We ran r2SCAN+SOC on trigonal Hf2MoSiC4 in #156 (remark: doubtful: it includes the strain energy of another functional's geometry) and found that its E_f is -0.08 eV per atom. When monoclinic RbK3N4F2 in #8 is calculated with r²SCAN, the E_f is -1.24 eV per atom. We ran HSE on orthorhombic indium scandium oxide InScO3 in #74 and found that its E_f is -2.55 eV per atom. We ran BEEF-vdW on trigonal indium aluminum tungsten oxide InAlWO6 in #163 and found that its E_f is -2.24 eV per atom. We ran SCAN+rVV10 on V8NiPd in Cmmm (remark: doubtful: it includes the strain energy of another functional's geometry) and found that its E_f is -0.08 eV per atom. When trigonal HgSnSeTe in #156 is calculated with MS-PBEl (remark: doubtful: it includes the strain energy of another functional's geometry), the E_f is -0.12 eV per atom. We ran MACE-MPA-0 (machine-learned potential) on hexagonal Ag2SbTe in #187 and found that its E_f is 0.03 eV per atom. We ran r²SCAN on cubic ZrSnPt6 intermetallic in #225 and found that its E_f is -0.72 eV per atom. When tetragonal yttrium rhodium nickel boride YRh2NiB in #123 is calculated with GAM, the E_f is -0.62 eV per atom. We ran r2SCAN+rVV10 on orthorhombic calcium gold carbide CaAuC2 in #38 and found that its E_f is 0.15 eV per atom. We ran PET-MAD-S 1.6 (machine-learned potential) on SrCu2Se2 in I4/mmm and found that its E_f is -0.98 eV per atom. We ran MACE-MPA-0 (machine-learned potential) on tetragonal magnesium zinc oxide MgZnO2 in #123 and found that its E_f is -2.14 eV per atom.